DFT results

## amorphous InGaZnO4, Ga atom (bonded to 4 O; 2.95 Å from the defect) at an O vacancy (charge 0; the missing O was bonded to 3 In and 1 Zn; nearest metals In at 1.3 Å, In at 2.1 Å, Zn at 2.2 Å, In at 2.9 Å and Ga at 3.0 Å)
HSE06 on r2SCAN geometries results
remark: such values missed their lab check; a learned potential made the glass
⁷¹Ga quadrupole coupling constant (C_Q): -14.5 MHz